Calculated properties

Within r2SCAN meta-GGA, the Cl interstitial at the interface between Ge and the Si(001) substrate (0.84×10¹⁴ cm⁻²) (remark: another sort of site may lie lower) is found to have a dopant segregation energy (interface minus Ge bulk) of -0.05 eV.